Simulation summary

compound & case & theory & remark & stable charge state at the VBM of Al$_{0.25}$Ga$_{0.75}$N [e] & equilibrium charge state with E$_F$ at the conduction band edge of Al$_{0.25}$Ga$_{0.75}$N [e] \\
\hline
V_Ga near the interface of Si$_3$N$_4$ on the polar faces of Al$_{0.25}$Ga$_{0.75}$N & distance into Al$_{0.25}$Ga$_{0.75}$N from interface 1 of 3.2 Å, interface 1 being the metal-polar (0001) face of Al$_{0.25}$Ga$_{0.75}$N against Si$_3$N$_4$, neighbours 4 N & HSE06 & one site in one model; shallow levels aren't counted; the defect moves or rebonds away from this site & 4 & -3 \\